| Crystal | Case | Theory | Remark | Core-level Ti 2p binding-energy shift (relative to the same atom without the defect) [eV] |
|---|---|---|---|---|
| metal-insulator-metal stack (amorphous HfO2, TiN(001) electrodes, O excess of 5.2 atoms/nm²) | Ti atom (bonded to 1 O at 2.00 Å and 5 N at 2.07 to 2.21 Å; 2.5 Å from the defect's centre; in the electrode's outer plane) at interstitial H (2.4 Å into the amorphous HfO2 from the electrode's outer plane) in a stack | r2SCAN ΔSCF | atoms' shifts narrowly missed their lab check; one small model of the interface; the stack has a lower, rebuilt form | 0.01 |